DFT results

## reaction CH3OH* + Cl* → CH3O* + HCl* on the Ir(111) surface
harmonic transition-state theory on optB88-vdW//rev-vdW-DF2 results
remark: the same calculation in rev-vdW-DF2 missed its lab check on barriers
log10 of the forward rate constant in s⁻¹ (200 °C, per site at unit coverages): 1.0
log10 of the forward rate constant in s⁻¹ (300 °C, per site at unit coverages): 3.2
log10 of the forward rate constant in s⁻¹ (400 °C, per site at unit coverages): 4.8
log10 of the backward rate constant in s⁻¹ (300 °C, per site at unit coverages): 12.1

## perovskite BaZrO3, (001) film at -1% biaxial strain, space group I4/mcm
DFT-PBEsol results
remark: not checked against measurements
strain energy relative to the stress-free cell: 9.8 meV per formula unit
mean in-plane stress (positive if tensile): -2.6 GPa